Calculated properties

compound  system  theory  remark  result
Cl-terminated Si(100)-(2×1), one Cl per dimer atom  etch step (*Si)SiCl3 + *Si-Cl → *Si-*Si + SiCl4(g), where the two that stay were already bonded before the step (SiCl4 leaving, with a neighbour's Cl; once the site has reacted with 2 Cl2; Ge in place of one of the site's Si neighbours), in-plane supercell area: 1.18 nm2  RPBE//r2SCAN+rVV10  r2SCAN+rVV10 missed its lab check on desorption; a better way to the gas may need less; a ligand bridges two atoms, which the equation doesn't show; includes the strain of a crowded layer; other bonds change too  desorption energy of the product molecule -0.19 eV
non-crystalline Si2N2O with functional groups at areal densities of 1.7 nm⁻² (NH2), 3.4 nm⁻² (OH) and 3.4 nm⁻² (NH)  etch step (*NH)(*O)Si(OH)2 + H2O(g) + H2O(g) → (*NH)Si(OH)3 + *OH + H2O(g) (H2O breaking the Si-O back bond, with a second H2O as the proton's relay; once the site has reacted with 1 H2O), reacting Si initially has nearest neighbors O at 1.62, 1.63 and 1.66 Å and N at 1.71 Å and loses its bond to the one at 1.66 Å, 1.18 nm² cell  r2SCAN+rVV10  not checked against measurements; a better way to the gas may need less; its edge-sharing tetrahedra may be unusually reactive; one patch of a glass that a learned potential made; one site of one small amorphous model; the surface is metastable, as it has a lower form  desorption energy E_des of the volatile product 0.69 eV
amorphous AlOF  ligand transfer F* + SiHCl(CH3)2 → H* + SiFCl(CH3)2, which hands H to a top Al atom (originally bonded to 4 F and 2 O), in-plane supercell area: 1.39 nm2  HSE06-D3(BJ)//r2SCAN+rVV10  not checked against measurements; includes a rearrangement after desorption; one site of one small amorphous model; the starting site has a lower form  desorption energy of the product molecule -0.12 eV
hydroxylated α-Al2O3(1-102), with 4.1 terminal OH and 4.1 bridging OH per nm²  etch step *Al + *OH + HI(g) → *Al-I + H2O(g) (HI turning OH into H2O), 1.22 nm² cell  HSE06-D3(BJ)//r2SCAN+rVV10  not checked against measurements; a better way to the gas may need less  desorption energy E_des of the volatile product 1.44 eV
otherwise bare GaN(10-10) surface under +1.5% biaxial strain  reaction NH3(g) + CH3* → NH2* + CH4(g) (exchange with a surface group; the molecule's H atom bonds to the surface group's C atom, and the rest of the molecule stays on the surface) at a surface Ga atom, H on an adjacent N, 1.35 nm² surface cell  r2SCAN+rVV10  not checked against measurements; includes a rearrangement after desorption  desorption energy E_des (gaseous product) -0.13 eV
β-phase Si3N4(0001) with mixed surface termination, 6.0 NH2 plus 6.0 NH per nm²  etch step (*N)2SiF2 + HF(g) + NH3(g) → (*N)SiF3 + *NH + NH3(g) (HF breaking the Si-N back bond, with NH3 as the proton's relay; once the site has reacted with 1 HF; the site also has a dative bond to *NH2), in-plane supercell area: 1.50 nm2  RPBE//r2SCAN+rVV10  not checked against measurements; a better way to the gas may need less  desorption energy of the product molecule 0.06 eV
bare α-quartz SiO2(0001) reconstructed into surface Si–O–Si bridges  etch step (*O)2SiF2 + HF(g) + HF(g) → (*O)SiF3 + *OH + HF(g) (HF breaking the Si-O back bond, with a second HF as the proton's relay; once the site has reacted with 2 HF), lateral cell size: 1.44 nm²  rev-vdW-DF2//r2SCAN+rVV10  not checked against measurements; a better way to the gas may need less  desorption energy E_des of the volatile product 0.32 eV
H-terminated Ge(111) (one H per surface Ge atom)  etch step (*Ge)3GeH + Br(g) → (*Ge)3Ge• + HBr(g) (Br• taking H), lateral cell size: 1.25 nm²  HSE06-D3(BJ)//r2SCAN+rVV10 with a CCSD(T) cluster correction  not checked against measurements  desorption energy E_des of the volatile product 0.15 eV